DFT results

compound  system  method  remark  result
OH-terminated AlN(0001) with H2O replacing OH on one in four of the top Al atoms  C atom (in C8H26HfN4; bonded to 3 H and N; one of 8 alike) of reacted Hf(NMe2)4 (turned into C8H26HfN4 (with H2 from the slab, on O)), adsorption density 1.00 nm⁻²  PBEsol ΔSCF on r2SCAN+rVV10 geometries  its lab check passed, but had no case like this; the slab has an unscreened polarization field; the surface is metastable, as it has a lower form; the slab's own field lowers the top's lines by roughly 0.55 eV against the substrate's; other products may be lower  C 1s core ionization energy (relative to the vacuum level of the surface with no adsorbate, calibrated using one experimental peak) 291.47 eV
clean β-Si3N4(10-10) surface  C atom (in CH3Al; bonded to 3 H and Al) of reacted AlMe3 (split into CH3Al (on N) and 2 × CH3 (on Si)), adsorption density 0.76 nm⁻²  PBEsol ΔSCF on r2SCAN+rVV10 geometries  its lab check passed, but had no case like this; other products may be lower  C 1s core ionization energy (relative to the vacuum level of the surface with no adsorbate, calibrated using one experimental peak) 289.86 eV
α-cristobalite SiO2(101) with OSiMe3 and OH coverages of 2.4 and 2.4 nm⁻²  C atom (in a molecule with no bond to the surface; bonded to 3 H and N; one of 6 alike) of intact adsorbed ZrCp(NMe2)3, adsorption density 0.61 nm⁻²  HSE06 ΔSCF on r2SCAN+rVV10 geometries  its lab check passed, but had no case like this; one of several forms of this termination  C 1s core ionization energy (relative to the vacuum level of the surface with no adsorbate, calibrated using one experimental peak) 289.99 eV
1 ML H(fcc)/Ru(0001)  C atom (bonded to 2 H, O and C; one of 3 alike) of intact adsorbed (3-aminopropyl)triethoxysilane, adsorption density 0.63 nm⁻²  PBEsol ΔSCF on r2SCAN+rVV10 geometries  its lab check passed, but had no case like this; at best metastable, as a reacted form is lower  C 1s binding energy (referenced to the Fermi level, calibrated to one measured line) 286.29 eV
surface-hydroxylated m-HfO2(-111) (2.3 OH_t and 2.3 OH_br per nm²)  C atom (bonded to 2 H, N and C; one of 4 alike) of intact adsorbed SiH2(NEt2)2, adsorption density 0.57 nm⁻²  PBEsol ΔSCF on r2SCAN+rVV10 geometries  its lab check passed, but had no case like this  C 1s core ionization energy (relative to the vacuum level of the surface with no adsorbate, calibrated using one experimental peak) 290.18 eV
bare amorphous Al2O3  C atom (bonded to 3 H, and to Al of the surface) of intact adsorbed InMe3, coverage 0.90 per nm²  PBEsol ΔSCF on r2SCAN+rVV10 geometries  its lab check passed, but had no case like this; one small patch, and a learned potential made the glass; partly dissociated, with a bond stretched by over 18%; at best metastable, as a reacted form is lower  C 1s core ionization energy (relative to the vacuum level of the surface with no adsorbate, calibrated using one experimental peak) 289.35 eV
pristine cobalt (0001) substrate  C atom (bonded to H, O and C, and to Co of the surface) of intact adsorbed butanal, adsorption density 1.19 nm⁻²  PBEsol ΔSCF on r2SCAN+rVV10 geometries  its lab check passed, but had no case like this  C 1s binding energy (referenced to the Fermi level, calibrated to one measured line) 284.90 eV
OH/H-terminated Si(100)-(2×1) (one of each per dimer, all OH on the same side of the dimer row)  C atom (in COS; bonded to O and S, and to Si of the surface) of reacted COS (inserted into a surface Si-Si bond), adsorption density 0.85 nm⁻²  PBEsol ΔSCF on r2SCAN+rVV10 geometries  its lab check passed, but had no case like this; the surface is metastable, as it has a lower form; other products may be lower; less sure, as electrons probably drifted into a level that the hole pulls down  C 1s core ionization energy (relative to the vacuum level of the surface with no adsorbate, calibrated using one experimental peak) 290.56 eV
pristine copper (111) substrate  C atom (bonded to 3 H and Si) of intact adsorbed SiMe(OMe)3, adsorption density 1.14 nm⁻²  r2SCAN ΔSCF on r2SCAN+rVV10 geometries  its lab check passed, but had no case like this; the hole is probably overscreened in this small cell  C 1s binding energy (referenced to the Fermi level, calibrated to one measured line) 285.24 eV
clean MgO(100)  C atom (bonded to O and 2 C, and to O of the surface) of intact adsorbed hexafluoroacetylacetone (enol), adsorption density 0.71 nm⁻²  PBEsol ΔSCF on r2SCAN+rVV10 geometries  its lab check passed, but had no case like this; at best metastable, as a reacted form is lower; a bond of the surface opens  C 1s core ionization energy (relative to the vacuum level of the surface with no adsorbate, calibrated using one experimental peak) 293.04 eV
surface-hydroxylated anatase TiO2(001) (4.7 OH_t/nm²)  C atom (in C3H9O3Ti; bonded to 3 H and O; one of 3 alike) of the adsorbed product of the step O-H* + Ti(OMe)4 → O-Ti(OMe)3* + MeOH, adsorption density 0.78 nm⁻²  r2SCAN ΔSCF on r2SCAN+rVV10 geometries  its lab check passed, but had no case like this; the real surface's full reconstruction is left out; the product may have lower forms  C 1s core ionization energy (relative to the vacuum level of the surface with no adsorbate, calibrated using one experimental peak) 291.75 eV
Ir(111) slab with a p(2×2) array of O adatoms in threefold fcc positions (¼ monolayer)  C atom (in C7H9Ru; bonded to H, 2 C and Ru; one of 4 alike) of the adsorbed product of the step Ru(EtCp)2 → Ru(EtCp)* + EtCp*, adsorption density 0.98 nm⁻²  RPBE ΔSCF on r2SCAN+rVV10 geometries  its lab check passed, but had no case like this; the product may have lower forms  C 1s binding energy (referenced to the Fermi level, calibrated to one measured line) 284.34 eV
(-111)-oriented monoclinic ZrO2 after surface hydroxylation (4.5 × 10¹⁴ OH/cm² in bridging sites)  C atom (in C4H11N2Zr; bonded to 2 H, N and Zr, and to Zr of the surface) of the adsorbed product of the step O-Zr(NMe2)3* → O-Zr(NMe2)(NMeCH2)* + HNMe2 (earlier: Zr(NMe2)4 binds at O-H and loses NMe2 as HNMe2), adsorption density 0.75 nm⁻²  HSE06 ΔSCF on r2SCAN+rVV10 geometries  its lab check passed, but had no case like this; the product may have lower forms  C 1s core ionization energy (relative to the vacuum level of the surface with no adsorbate, calibrated using one experimental peak) 288.60 eV
pristine platinum (111) substrate  C atom (in C9H15Pt; bonded to H, 2 C and Pt; one of 2 alike) of the adsorbed product of the step Pt(MeCp)Me3 → C9H15Pt* + H* (Pt(MeCp)Me3 dissociates at a C-H bond of the ring's methyl), adsorption density 0.94 nm⁻²  RPBE ΔSCF on r2SCAN+rVV10 geometries  its lab check passed, but had no case like this; the program warned about the relaxation's electronic state; the product may have lower forms  C 1s binding energy (referenced to the Fermi level, calibrated to one measured line) 284.40 eV
bare Ta(110)  C atom (bonded to H and 2 C, and to 2 Ta of the surface; one of 5 alike) of intact adsorbed aniline, coverage 0.81 per nm²  RPBE ΔSCF on r2SCAN+rVV10 geometries  its lab check passed, but had no case like this  C 1s binding energy (referenced to the Fermi level, calibrated to one measured line) 285.15 eV
La2O3(0001) (hexagonal phase, clean surface)  C atom (bonded to H and 2 C, and to La of the surface; one of 2 alike) of intact adsorbed aniline, adsorption density 0.83 nm⁻²  PBEsol ΔSCF on r2SCAN+rVV10 geometries  its lab check passed, but had no case like this; a little less sure, as it converged slowly  C 1s core ionization energy (relative to the vacuum level of the surface with no adsorbate, calibrated using one experimental peak) 289.72 eV
pristine rhodium (111) substrate  C atom (in C5H5Co; bonded to H, 2 C and Co; one of 5 alike) of the adsorbed product of the step Co(C5H5)(CO)* → Co(C5H5)* + CO* (earlier: CoCp(CO)2 dissociates at its bond to CO), adsorption density 1.01 nm⁻²  r2SCAN ΔSCF on r2SCAN+rVV10 geometries  its lab check passed, but had no case like this; may be in another magnetic state; the product may have lower forms  C 1s binding energy (referenced to the Fermi level, calibrated to one measured line) 283.94 eV
ZnO(0001) (wurtzite, hydroxylated, 5.6 bridging OH/nm²)  C atom (bonded to 3 H and N; C-N 1.45 Å; one of 4 alike) of intact adsorbed Hf(NMe2)4, adsorption density 0.92 nm⁻²  HSE06 ΔSCF on r2SCAN+rVV10 geometries  its lab check passed, but had no case like this; the slab has an unscreened polarization field; the slab's own field lowers the top's lines by roughly 0.2 eV against the substrate's; a bond of the surface opens  C 1s core ionization energy (relative to the vacuum level of the surface with no adsorbate, calibrated using one experimental peak) 288.24 eV
bare, unpassivated NiSi(010) (space group No. 62, Pnma setting, b shortest)  C atom (bonded to 3 H and C; one of 3 alike) of intact adsorbed tBuNH2, adsorption density 0.89 nm⁻²  r2SCAN ΔSCF on r2SCAN+rVV10 geometries  its lab check passed, but had no case like this; the thin slab distorts; the surface is metastable, as it has a lower form  C 1s binding energy (referenced to the Fermi level, calibrated to one measured line) 285.12 eV
pristine molybdenum (110) substrate  C atom (bonded to 2 H and C, and to 3 Mo of the surface; one of 2 alike) of intact adsorbed (2,4-dimethylpentadienyl)(ethylcyclopentadienyl)ruthenium, adsorption density 0.89 nm⁻²  PBEsol ΔSCF on r2SCAN+rVV10 geometries  its lab check passed, but had no case like this; partly dissociated, with a bond stretched by over 18%  C 1s binding energy (referenced to the Fermi level, calibrated to one measured line) 284.48 eV
pristine tungsten (110) substrate  C atom (bonded to H and 2 C, and to W of the surface; one of 2 alike) of intact adsorbed (benzene)(1,3-cyclohexadiene)ruthenium, adsorption density 0.88 nm⁻²  r2SCAN ΔSCF on r2SCAN+rVV10 geometries  its lab check passed, but had no case like this; partly dissociated, with a bond stretched by over 18%  C 1s binding energy (referenced to the Fermi level, calibrated to one measured line) 283.64 eV
bare TiSi2 (001) substrate (C54 phase)  C atom (in C5H5; bonded to H and 2 C, and to Ti of the surface; one of 5 alike) of reacted HfCp(NMe2)3 (split into C6H18HfN3 (on Si and Ti) and C5H5 (on Ti)), adsorption density 0.64 nm⁻²  PBEsol ΔSCF on r2SCAN+rVV10 geometries  its lab check passed, but had no case like this; the thin slab distorts; the surface is metastable, as it has a lower form; other products may be lower  C 1s binding energy (referenced to the Fermi level, calibrated to one measured line) 284.52 eV
pristine aluminum (111) substrate  C atom (in CH3; bonded to 3 H, and to Al of the surface) of the adsorbed product of the step OMe* → O* + CH3* (earlier: OMe is adsorbed alone), adsorption density 0.91 nm⁻²  RPBE ΔSCF on r2SCAN+rVV10 geometries  its lab check passed, but had no case like this; the product may have lower forms  C 1s binding energy (referenced to the Fermi level, calibrated to one measured line) 283.39 eV